First-principles data

Compound & System & Method & Remark & Lower limit of the common logarithm of the Cu(111)-to-SiOCH uptake-rate ratio at 150 °C & Lower limit of the common logarithm of the Cu(111)-to-SiOCH uptake-rate ratio at 250 °C & Lower limit of the common logarithm of the Cu(111)-to-SiOCH uptake-rate ratio at 350 °C & Upper bound on log10 of the uptake-rate ratio, Cu(111) to SiOCH, at 150 °C & Upper bound on log10 of the uptake-rate ratio, Cu(111) to SiOCH, at 250 °C & Upper bound on log10 of the uptake-rate ratio, Cu(111) to SiOCH, at 350 °C \\
\hline
adsorbate-free Cu(111) against model SiOCH (methylated a-SiO$_2$, 2.8 Si-bound CH$_3$ and 1.4 OH per square nanometre) & initial uptake of HfCl4 after the inhibitor pyridine (100 Pa; a layer with a one-molecule gap in each cell wherever it stays), precursor pressure of 10 Pa & transition-state theory on rev-vdW-DF2//r2SCAN+rVV10 (no better than guessing on published processes) & this method missed its lab check on sticking probabilities; first steps on ideal surfaces, not a film's selectivity; one patch of a glass that a learned potential made; the limits are for a further step that takes 1 s or no time; the slab may have a lower form; this approach missed its lab check on selectivity; uptake on Cu(111) is rough & -7.3 & -8.1 & -8.7 & 1.5 & 2.0 & 2.3 \\